Simulation summary

Calculations on RaGd2F8 (C2/m) with DFT (r2SCAN) yield an abs(m_spin) on Gd (SOC) of 6.84 μ_B and a net μ_spin (SOC) of 13.94 μB per formula unit.
With DFT (r2SCAN), we obtain for Ca4IrZn (C2/c) a C11 of 63.8 GPa, a C12 of 10.4 GPa, a C13 of 14.6 GPa, a C22 of 59.3 GPa, a C23 of 18.6 GPa and a C33 of 63.0 GPa.
With DFT (r2SCAN), we obtain for ZrRuP (Pnma) a CIELAB lightness of 76, a CIELAB a* of 4, a CIE 1976 b* coordinate of 1 and a C* value in CIELAB color space of 4.
With DFT (r2SCAN), we obtain for MgTi2Pd3 (P4/mmm) an electronic DOS at the Fermi energy of 0.71 per eV per atom.
With hybrid DFT (HSE06), we obtain for Rb2Mg3HgF12 (R-3m) a theoretical direct band gap of 1.69 eV and a theoretical E_gap with SO coupling of 1.68 eV.
With DFT (r2SCAN), we obtain for Mg3Ag12In (P4/mmm) a CIELAB lightness of 90, a CIELAB a* of 7, a CIE 1976 b* coordinate of 13 and a C* value in CIELAB color space of 15.
Calculations on Sb2Se (C2/m) with r2SCAN+rVV10 yield an average atomic basin volume of antimony from Bader analysis of 26.9 Å3 and an average atomic basin volume of selenium from Bader analysis of 28.4 Å3.
Calculations on SrMgZn (P-62m) with DFT (r2SCAN) yield a local magnetic moment on Sr of 0.03 μ_B.
Calculations on LaAu8Zn4 (I4/mmm) with DFT (r2SCAN) yield a ratio of absorption cross-section to particle volume for a small sphere suspended in water at wavelengths of 400 to 700 nm of 24 μm²/μm³ and a ratio of absorption cross-section to particle volume for a small sphere suspended in water at wavelengths of 700 to 1350 nm of 2.8 μm²/μm³.
Calculations on Ag2VO3F (P21/c) with DFT (r2SCAN) yield a m_h* along b of 2.6 mₑ, a hole effective mass at 14° from [10−1] of 3.1 mₑ and a hole eff. mass (31° from bc-plane normal) of 6.3 mₑ.
With r2SCAN+rVV10, we obtain for LaAuBi (C2/m) a Bi 6s orbital occupancy per atom of 1.7, an E_F-referenced center of mass of the occupied Bi 6s partial DOS of -11.29 eV, a Bi 6p orbital occupancy per atom of 3.6 and an E_F-referenced center of mass of the occupied Bi 6p partial DOS of -2.78 eV.
Calculations on Sc4SiC2Sb (P-6m2) with DFT (r2SCAN) yield an electronic DOS at the Fermi energy of 0.27 per eV per atom.
Calculations on Pt6Si5 (P21/m) with DFT (r2SCAN) yield an average atomic basin volume of platinum from Bader analysis of 19.9 Å3 and an average atomic basin volume of silicon from Bader analysis of 9.8 Å3.
Calculations on MgO (Pm-3m) with r2SCAN shifted to the HSE06 gap yield a photon energy at which the direct absorption coefficient reaches 10 μm⁻¹ of 5.80 eV, an α_direct at λ = 589 nm of 0.00 per μm and an ideal solar conversion efficiency of a 0.5 micron thick PV cell without phonon-assisted absorption of 0.0 %.
Calculations on Y2Cu3Ga4Al (P-4m2) with DFT (r2SCAN) yield an average imaginary part of the interband relative permittivity (800–2500 nm) of 26.
With r2SCAN+rVV10, we obtain for MgCd5Cl12 (C2/m) a volume per atom of 24.2 A^3/atom.